Calculated properties

formula & space group & case & functional & remark & result \\
\hline
the gas-phase dissociative ionization e⁻ + GaF(OH) → Ga(OH)⁺ + F + 2 e⁻ & - & - & PBE0-D3(BJ)//ωB97X-D3(BJ) & not checked against measurements & E$_{th}$ (thermochemical, 0 K) 12.67 eV \\
zinc-blende ZnSe & F-43m & - & HSE06 & - & Zn–Se interatomic distance (4 closest Se neighbours) 2.47 angstrom; k$_{stretch}$(Zn–Se) for the 4 nearest Se atoms 3.8 eV/Å² \\
the reaction (MeCp)* → cyclo[C(CH2)CHCHCHCH]* + H* on Sc/Si-terminated ScSi(010) (axes c < a < b) & - & - & harmonic transition-state theory on r2SCAN+rVV10//rev-vdW-DF2 & the same calculation in rev-vdW-DF2 missed its lab check on barriers & base-10 logarithm of the forward reaction rate constant in s⁻¹ at 200 °C 3.5; base-10 logarithm of the forward reaction rate constant in s⁻¹ at 300 °C 5.2; base-10 logarithm of the forward reaction rate constant in s⁻¹ at 400 °C 6.3; lg(k$_{rev}$/s⁻¹) at 300 °C, site-normalised, unit coverages 3.9 \\
a-HfO$_{2}$ (6.7 OH/nm²) & - & HfI4 adsorbed on a full inhibitor layer of bis(dimethylamino)dimethylsilane (bound by SiMe2(NMe2)2 + H* → SiC4H12N* + C2H7N; 1.7 per nm²), less one molecule per cell,, 1.19 nm² supercell, gas pressure 10 Pa & transition-state theory on HSE06-D3(BJ)//r2SCAN+rVV10 & not checked against measurements; one patch of a glass that a learned potential made; with estimated vibrations & base-10 logarithm of the equilibrium fractional coverage of the intact adsorbate at 250 °C, without reactions 0.0 \\
wurtzite-type CoO(0001) surface with a bridging OH coverage of 5.7 nm⁻² (model of the native oxide of Co) & - & reaction O-H* + Ru(tmm)(CO)3 → O-Ru(CO)3(tmm·H)* (Ru(tmm)(CO)3 = tricarbonyl(trimethylenemethane)ruthenium), 1.40 nm² surface unit cell & r2SCAN+rVV10 & not checked against measurements & final-state energy with products adsorbed, relative to reactants at infinite separation -0.55 eV \\
anatase (TiO$_{2}$)_8 containing 3 substitutional Te at Ti positions & - & single stress-free SQS cell, P1, axes as in undistorted anatase, a ≤ b & PBEsol on r2SCAN+rVV10 geometries & not checked against measurements; the anatase cell is partly reconstructed & mean Z*$_{aa}$(Te) 4.50 e; mean Born effective charge Z*$_{bb}$ of Te 4.36 e; Born effective charge along c averaged over all Te ions 5.88 e; mean Z*$_{aa}$(Ti) 5.56 e; mean Born effective charge Z*$_{bb}$ of Ti 5.54 e; Born effective charge along c averaged over all Ti ions 5.41 e \\
aluminum nitride (AlN) & P6$_{3}$mc & (10$\bar{1}$0) cleavage with Y replacing Al atoms at the fracture plane, wurtzite phase, Y areal density 1.62 nm⁻², i.e. 1 per 4 in-plane primitive cells, no net charge, cleavage between atomic layers separated by 1.79 Å, mixed Al/N termination on each side & r2SCAN & - & energy per unit area to pull the two half-crystals rigidly apart by 0.25 Å 0.541 J/m2; energy per unit area to pull the two half-crystals rigidly apart by 0.45 Å 1.332 J/m2; energy per unit area to pull the two half-crystals rigidly apart by 0.65 Å 2.149 J/m2; energy per unit area to pull the two half-crystals rigidly apart by 0.9 Å 3.055 J/m2; energy per unit area to pull the two half-crystals rigidly apart by 1.4 Å 4.320 J/m2; energy per unit area to pull the two half-crystals rigidly apart by 2.2 Å 5.216 J/m2 \\
O_1 on Cu(100) & - & - & transition-state theory on r2SCAN+rVV10 & this method missed its lab check on barriers & surface-diffusion hop rate per path, lowest-barrier direction, 25 °C 0.00096 s⁻¹; surface-diffusion hop rate per path, lowest-barrier direction, 100 °C 1.4 s⁻¹; surface-diffusion hop rate per path, lowest-barrier direction, 250 °C 5700 s⁻¹; surface-diffusion hop rate per path, lowest-barrier direction, 400 °C 570000 s⁻¹ \\